Computed values

r²SCAN ΔSCF on r²SCAN+rVV10 geometries gives an N atom (bonded to 2 C and Zr, and to Hf of the surface; N-C 1.46 to 1.47 Å, N-Zr 2.30 Å, N-surface Hf 2.30 Å) of intact adsorbed ZrCp(NMe2)3 on clean (-111)-oriented monoclinic HfO2 surface (areal coverage of 0.76 per square nanometer) (remark: its lab check passed, but had no case like this) a N 1s BE (vs. E_vac of the adsorbate-free surface, one-point calibration to experiment) of 402.89 eV.